Simulation summary

In experiments on As2S3 (monoclinic, P21/c), the band gap is 2.6 eV. According to HSE06+D3, As₂S₃ (P1̄, #2) has a theoretical band gap of 2.80 eV.
According to HSE06+D3(BJ), C5H3Br2N (Fmm2) has a theoretical band gap of 4.52 eV.